Within rev-vdW-DF2 on r2SCAN+rVV10 geometries, one CO molecule in bond-switching model of amorphous SiO2 at normal density (remark: not checked against measurements; the glass is a bond-switching model) is found to have a solution energy at the most stable site (relative to the free gas, negative if bound, median of 5 cells) of -0.27 eV.